DFT results

WC predicts that orthorhombic Al4GaN5 (Immm) (-2.4% isotropic strain within the (001) plane) has a computed band-gap energy of 3.12 eV. HSE06+D3(BJ) gives rhombohedral Al4CCl6O (R3m) an E_form of -0.99 eV/atom.